Calculations on fluorine at the oxygen position complexed with titanium at the hafnium position in hafnon (hafnium(IV) silicate) (charge 0, spin 1/2, about Cs symmetry, nucleus: Hf with 8 O at 2.11 to 2.27 Å, 3.57 Å from the atom with the most spin) with r2SCAN on HSE06 geometries (remark: hardly checked against measurements for such a metal; the isotropic part lacks core polarization) yield an isotropic ¹⁷⁷Hf hyperfine coupling a of 9.92 MHz and an axial ¹⁷⁷Hf hyperfine coupling b (A∥ = a + 2b) of 0.42 MHz.
With r2SCAN + transition-state theory with a kT/h prefactor, we obtain for near-interface O vacancy in HfSiO<sub>4</sub>/Si(001) (0.7 Å into the amorphous HfSiO4 from interface 2, the lower (001) face of Si against HfSiO4, total charge +1, reaction: H in the O vacancy → the vacancy + H on a nearby anion) (remark: one path at one site in one model; not checked against measurements) a log10 of the zero-point-corrected forward rate per second (at 125 °C) of -10.9, a log10 of the zero-point-corrected forward rate per second (at 400 °C) of -1.0, a log10 of the zero-point-corrected reverse rate per second (at 125 °C) of 3.1 and a log10 of the zero-point-corrected reverse rate per second (at 400 °C) of 7.3.
With harmonic transition-state theory on optB88-vdW//rev-vdW-DF2, we obtain for the surface dissociation step Ti(CH<sub>3</sub>)* + * → Ti(CH<sub>2</sub>)* + H* on Si/Ti-terminated Ti<sub>5</sub>Si<sub>3</sub>(0001) (remark: the same calculation in rev-vdW-DF2 missed its lab check on barriers; the program warned about an electronic state) a log10 of the forward rate constant in s⁻¹ (200 °C) of 4.9, a log10 of the forward rate constant in s⁻¹ (300 °C) of 6.3, a log10 of the forward rate constant in s⁻¹ (400 °C) of 7.2 and a log10 of the backward rate constant in s⁻¹ (300 °C, per site at unit coverages) of -1.3.
Calculations on zinc blende AlN with Si on 4.17% of the cation sites and C on 4.17% of the anion sites (stress-free, one quasi-random Al46Si2C2N46 cell) with DFT (PBEsol) (remark: not checked against measurements) yield an energy relative to the wurtzite phase of 43.5 meV per formula unit.
With r2SCAN with semicore states, we obtain for a Ga atom (bonded to 4 O at 1.82 to 1.88 Å) (the higher in coupling of 2 such) in amorphous indium-gallium oxide (1:2 In:Ga) (defect-free, melt-quenched sample 8) (remark: such values missed their lab check; a learned potential made the glass) a quadrupole coupling C_Q of ⁷¹Ga of 14.4 MHz.
With ωB97M-V/SMD//B3LYP-D4, we obtain for the second transition state in the aqueous oxidation of the Si-Si bond of SiH(OH)2-SiH3 (a cluster model of silicon) by H2O2 with NH3 (3 further explicit waters, etchant at 1 mol/L, its parts already together, multistep oxidation; at this point: Si-O forms, Si-Si breaks, O-O breaks and 2 H transfers) a Si-Si Wiberg bond order (bond to the leaving group) of 0.68, an intrinsic atomic orbital charge on the central Si of 1.33 e and an intrinsic atomic orbital charge on the leaving Si of 0.25 e.
Calculations on cobalt at the lanthanum position in A-lanthanum sesquioxide (charge +3, spin 5/2, about Cs symmetry, nucleus: O with 1 Co at 1.80 Å and 3 La at 2.59 to 2.75 Å, 1.8 Å from the atom with the most spin, mean of 2 alike) with r2SCAN on HSE06 geometries (remark: a lower, rearranged state exists) yield a quadrupole coupling eQVzz/h of ¹⁷O of 1.85 MHz and a net spin on the atom (in its Voronoi cell) of 0.450 electrons.
With r2SCAN with semicore states, we obtain for a Zn atom (bonded to 4 O at 1.93 to 2.06 Å) (the lower in coupling of 2 such) in amorphous In-Zn oxide (In:Zn = 1:5) (defect-free, quenched sample 4) (remark: such values missed their lab check; a learned potential made the glass) a quadrupole coupling C_Q of ⁶⁷Zn of 16.7 MHz.
Calculations on an O atom (bonded to 2 In and 2 Ga at 1.83 to 2.59 Å) in amorphous In-Ga-Zn oxide (In:Ga:Zn = 1:2:1) (defect-free, quenched sample 5) with LAK on r2SCAN geometries (remark: such values missed their lab check; a learned potential made the glass) yield a quadrupole coupling C_Q of ¹⁷O of 3.05 MHz.
Calculations on an ordered monolayer of the phosphonic acid C18H39O3P (R-PO(OH)2 → RPO3H* + H*, R = octadecyl, H* on a surface anion) on clean rutile TiO<sub>2</sub>(110) with r2SCAN+rVV10 on rev-vdW-DF2 geometries (remark: not checked against measurements; sensitive to the slab's thickness; a small difference, which magnifies errors; at one density or more, protons moved, so the layer isn't quite the equation's product) yield a reaction energy per added molecule (on going from 2.61 to 3.49 per nm², negative if favourable) of -3.5 eV.
Calculations on N replacing O, plus added H, near the interface of an amorphous HfO<sub>2</sub> layer on amorphous InGaZn<sub>4</sub>O<sub>7</sub> (in the amorphous InGaZn<sub>4</sub>O<sub>7</sub>, 0.5 Å away from interface 1) with HSE06 hybrid DFT (remark: one site in one model; the glass itself may hold the carrier; the passivant doesn't stay bonded at the defect; includes a wider rearrangement of the stack; its depth differs with its charge; this method missed its lab check) yield a transition level above valence band of amorphous InGaZn4O7 (+3/+2) of 1.62 eV and a transition level above valence band of amorphous InGaZn4O7 (+3/0) of 1.66 eV.
Calculations on the band of the N-C stretch of CH2 bonded to C and N (mixed with the C-C stretch of CH3 bonded to C; rock of CH3 bonded to C; the lower in wavenumber of 2 such; one mode per cell) at the reacting site after the step N-H* + Hf(NEtMe)4 → N-Hf(NEtMe)3* + HNEtMe on β-phase Si<sub>3</sub>N<sub>4</sub> (0001) surface with areal densities of 6.0 NH<sub>2</sub>/nm² and 6.0 NH/nm² (1.5 nm² surface cell) with r2SCAN+rVV10 (remark: such values missed their lab check in r2SCAN+rVV10; the product may have lower forms) yield a harmonic wavenumber of 889 cm-1 and a harmonic wavenumber with D in place of H of 727 cm-1.